We ran TASK on interstitial C near the interface of nitrided SiO2 on the polar faces of 4H-SiC (1.8 Å into the amorphous SiO2 from interface 1, the Si face, (0001), of 4H-SiC against nitrided SiO2, bonded to 1 C + 1 H at charge +2, bonded to 1 C + 2 Si at charge -2) (remark: one site in one model; one charge is only metastable; not converged with the cell's size; the same calculation in HSE06 missed its lab check) and found that its -1/-2 trap level above the valence band edge of 4H-SiC is 3.15 eV.